Calculated properties

Calculations on a nitrogen–tin defect pair (NSi–SnSi) in silicon (Si) (in its lowest form at each charge) with HSE06 yield a ΔEf (q = +1, EF = E_VBM) at a hydrostatic volume change ΔV/V0 = -1.5% of -129 meV, a ΔEf (q = +1, EF = E_VBM) at a hydrostatic volume change ΔV/V0 = +1.5% of 122 meV, a formation energy shift for q = +1 at EF = EV under -2% in-plane biaxial strain on (001), energetically preferred orientation of -138 meV, a formation energy shift for q = +1 at EF = EV under +2% in-plane biaxial strain on (001), energetically preferred orientation of 357 meV, a strain-induced shift in formation energy for the lowest-energy defect orientation, uniaxial stress along [110], -1% strain, q = +1, EF = E_VBM of 14 meV and a strain-induced shift in formation energy for the lowest-energy defect orientation, uniaxial stress along [110], +1% strain, q = +1, EF = E_VBM of 77 meV.
Calculations on a chlorine–hydrogen defect pair (Cl_{C}–Hᵢ) in 4H-silicon carbide (in its lowest form at each charge) with HSE06 (remark: not checked against measurements) yield a ΔEf (q = +2, EF = E_VBM) at a hydrostatic volume change ΔV/V0 = -1.5% of 288 meV, a ΔEf (q = +2, EF = E_VBM) at a hydrostatic volume change ΔV/V0 = +1.5% of -282 meV, a ΔE_form (-2% biaxial strain, (001) plane, q = +2, EF at VBM) of 857 meV, a ΔE_form (+2% biaxial strain, (001) plane, q = +2, EF at VBM) of -523 meV, a strain-induced shift in formation energy for the lowest-energy defect orientation, uniaxial stress along [100], -1% strain, q = +2, EF = E_VBM of 265 meV and a strain-induced shift in formation energy for the lowest-energy defect orientation, uniaxial stress along [100], +1% strain, q = +2, EF = E_VBM of -73 meV.
Calculations on C on Si's site next to interstitial O in beta-Si3N4 [P63/m] (in its lowest form at each charge) with HSE06 (remark: not checked against measurements) yield a ΔEf (q = -2, EF = E_VBM) at a hydrostatic volume change ΔV/V0 = -1.5% of 68 meV, a ΔEf (q = -2, EF = E_VBM) at a hydrostatic volume change ΔV/V0 = +1.5% of -87 meV, a ΔE_form (-2% biaxial strain, (001) plane, q = -2, EF at VBM) of 179 meV, a ΔE_form (+2% biaxial strain, (001) plane, q = -2, EF at VBM) of -320 meV, a strain-induced shift in formation energy for the lowest-energy defect orientation, uniaxial stress along [100], -1% strain, q = -2, EF = E_VBM of -2 meV and a strain-induced shift in formation energy for the lowest-energy defect orientation, uniaxial stress along [100], +1% strain, q = -2, EF = E_VBM of -102 meV.
With HSE06, we obtain for hafnium-site rhodium (RhHf) in m-hafnium oxide (in its lowest form at each charge) (remark: the spin is unsure; the supercell may bias an open shell's anisotropy; not checked against measurements) a ΔEf (q = +1, EF = E_VBM) at a hydrostatic volume change ΔV/V0 = -1.5% of -38 meV, a ΔEf (q = +1, EF = E_VBM) at a hydrostatic volume change ΔV/V0 = +1.5% of 22 meV, a ΔE_form (-2% biaxial strain, (001) plane, q = +1, EF at VBM) of -387 meV, a ΔE_form (+2% biaxial strain, (001) plane, q = +1, EF at VBM) of 255 meV, a ΔEf (q = +1, EF = E_VBM) at -1% strain under uniaxial stress along [100] of -40 meV and a ΔEf (q = +1, EF = E_VBM) at +1% strain under uniaxial stress along [100] of 38 meV.
With HSE06, we obtain for Li on Zn's site in InGaZnO4 [P2/m] (with its cations ordered, in its lowest form at each charge) (remark: the supercell may bias an open shell's anisotropy; not checked against measurements) a formation energy relative to the unstrained crystal at -1.5% hydrostatic volume strain, defect charge 0 of -12 meV, a formation energy relative to the unstrained crystal at +1.5% hydrostatic volume strain, defect charge 0 of 2 meV, an E_form(ε_biax = -2%) − E_form(ε_biax = 0), (001) plane, q = 0 of -43 meV, an E_form(ε_biax = +2%) − E_form(ε_biax = 0), (001) plane, q = 0 of 42 meV, a change in defect formation energy at -1% strain under uniaxial stress along [100], charge state 0 of 4 meV and a change in defect formation energy at +1% strain under uniaxial stress along [100], charge state 0 of -6 meV.
Calculations on a boron–vacancy defect pair (BAl–VN) in aluminum nitride (AlN) (in its lowest form at each charge) with HSE06 (remark: not checked against measurements) yield a formation energy relative to the unstrained crystal at -1.5% hydrostatic volume strain, defect charge 0 of -180 meV, a formation energy relative to the unstrained crystal at +1.5% hydrostatic volume strain, defect charge 0 of 165 meV, an E_form(ε_biax = -2%) − E_form(ε_biax = 0), (001) plane, q = 0 of -362 meV, a formation energy at -1% strain under [100] uniaxial stress relative to the unstrained crystal, charge state 0, energetically most favourable orientation of -137 meV and a formation energy at +1% strain under [100] uniaxial stress relative to the unstrained crystal, charge state 0, energetically most favourable orientation of -2 meV.
With HSE06, we obtain for aluminum-site palladium (PdAl) in α-alumina [R-3c] (in its lowest form at each charge) (remark: the supercell may bias an open shell's anisotropy; not checked against measurements) a ΔEf (q = -1, EF = E_VBM) at a hydrostatic volume change ΔV/V0 = -1.5% of 261 meV, a ΔEf (q = -1, EF = E_VBM) at a hydrostatic volume change ΔV/V0 = +1.5% of -254 meV, a ΔE_form (-2% biaxial strain, (001) plane, q = -1, EF at VBM) of 502 meV, a ΔE_form (+2% biaxial strain, (001) plane, q = -1, EF at VBM) of -719 meV, a strain-induced shift in formation energy for the lowest-energy defect orientation, uniaxial stress along [100], -1% strain, q = -1, EF = E_VBM of 86 meV and a strain-induced shift in formation energy for the lowest-energy defect orientation, uniaxial stress along [100], +1% strain, q = -1, EF = E_VBM of -128 meV.